DFT results

We ran DFT-r2SCAN on IrRhSi2 in P21/m, No. 11 ((010) biaxial strain, ε = -1%) and found that its strain energy is 2.621 meV atom⁻¹ and its average in-plane stress (σxx + σyy)/2 (tensile > 0) is -3.196 GPa. We ran AM05 on Zn5In2O8 in I-4m2 and found that its calculated min. direct gap is 0.256 eV. When Zn5In2O8 (R-3m) is measured, the optical gap is 3.12 eV (film, optical absorption).